1. Ba4AgZn3 in Pmm2, no. 25, neutral Ba monovacancy (next to 7 Zn), 32-atom supercell, referenced to the pure elements: r2SCAN formation energy 1.47 eV